DFT results

crystal; case; method; remark; result
diffusion of O toward the bulk at the Al/Ir-terminated IrAl(110) surface; 2.0 O atoms/nm², from its most stable site up to 2.15 Å deep to that 2.15 to 4.3 Å deep; BEEF-vdW + harmonic transition-state theory on rescaled rev-vdW-DF2 geometries and vibrations; "not checked against measurements; a whole plane shifted sideways, so it may depend on the slab's size"; "log₁₀(k/s⁻¹) at 200 °C 5.2; log₁₀(k/s⁻¹) at 300 °C 6.6; log₁₀(k/s⁻¹) at 400 °C 7.6"
C ingress at the Si-terminated (011) face of IrSi; axes b < a < c, 1.3 C atoms/nm², from its most stable site on the surface to that up to 2.15 Å deep; r2SCAN+rVV10 + harmonic transition-state theory on rescaled rev-vdW-DF2 geometries and vibrations; not checked against measurements; "log₁₀(k/s⁻¹) at 200 °C -4.8; log₁₀(k/s⁻¹) at 300 °C -1.7; log₁₀(k/s⁻¹) at 400 °C 0.5"
outward diffusion of O at the Ru(0001) surface; 1.7 O atoms/nm², from its most stable site 2.15 to 4.3 Å deep to that up to 2.15 Å deep; BEEF-vdW + harmonic transition-state theory on rescaled rev-vdW-DF2 geometries and vibrations; -; "log₁₀(k/s⁻¹) at 200 °C -6.4; log₁₀(k/s⁻¹) at 300 °C -3.0; log₁₀(k/s⁻¹) at 400 °C -0.6"
amorphous SiC:H dielectric whose H atomic fraction is 42% (represented by Si40C44H60); reaction Si-C + H2O → Si-OH + H-C of one molecule with one Si-C bond, at one 1.9 Å bond picked as typical, with the attacked Si bonded to 4 C, and the leaving C to 2 H and 2 Si at angles of 106°, 108° and 109° to the bond; transition-state theory on r2SCAN+rVV10; "not checked against measurements; the glass is a bond-switching model; may be several orders of magnitude too high; no tunnelling or back reaction"; "base-10 logarithm of the unimolecular rate constant in s⁻¹ for reaction of the pre-reactive complex at 25 °C -37.4; log10 of the reaction rate per bond in s⁻¹ at 25 °C, in equilibrium with the gas at 1 bar -40.9"
amorphous Ta2O5; reaction Ta-O + H2O → Ta-OH + H-O of one molecule with one Ta-O bond, at one 1.81 Å bond picked as typical, with the attacked Ta bonded to 5 O, and the leaving O to 2 Ta at an angle of 141° to the bond; transition-state theory on r2SCAN+rVV10; "not checked against measurements; a learned potential made the glass; other bonds change too; the search is unsure in glasses with a metal; includes the molecule's move from another atom, where it may react more easily; the attacked bond doesn't fully break; no tunnelling or back reaction"; "base-10 logarithm of the unimolecular rate constant in s⁻¹ for reaction of the pre-reactive complex at 400 °C 4.5; base-10 logarithm of the unimolecular rate constant in s⁻¹ for reaction of the pre-reactive complex at 900 °C 8.4"
C ingress at the Si-terminated (110) face of Mo3Si; 1.5 C atoms/nm², from its most stable site on the surface to that up to 2.15 Å deep; BEEF-vdW + harmonic transition-state theory on rescaled rev-vdW-DF2 geometries and vibrations; not checked against measurements; "log₁₀(k/s⁻¹) at 200 °C 5.8; log₁₀(k/s⁻¹) at 300 °C 7.0; log₁₀(k/s⁻¹) at 400 °C 7.9"
gas-phase reaction SiF(CH3)3 → Si(CH2)(CH3)2 + HF; -; transition-state theory on PBE0-D3(BJ) with Lindemann falloff; "the same calculation in ωB97M-V missed its lab check on main-group rates; the saddle lies below the separated products"; common logarithm of the gas-phase rate coefficient in s⁻¹ at 300 °C, N2 pressure 100 Pa -16.5
a-Nb2O5; reaction Nb-O + H2O → Nb-OH + H-O of one molecule with one Nb-O bond, at one 2 Å bond picked as typical, with the attacked Nb bonded to 6 O, and the leaving O to 2 Nb at an angle of 163° to the bond; transition-state theory on r2SCAN+rVV10; "not checked against measurements; a learned potential made the glass; other bonds change too; may be several orders of magnitude too high; the search is unsure in glasses with a metal; includes the molecule's move from another atom, where it may react more easily; rough, as the saddle's unstable mode wasn't resolved; the attacked bond doesn't fully break; no tunnelling or back reaction"; base-10 logarithm of the unimolecular rate constant in s⁻¹ for reaction of the pre-reactive complex at 25 °C -9.4